Task: estimate the DFT (PBEsol) result for In$_{3}$Pt$_{2}$Sr(110) (Cmcm) (13.5 Å thick film).
Answer: DOS within ~0.2 eV of E$_{F}$ 0.514 states/eV per atom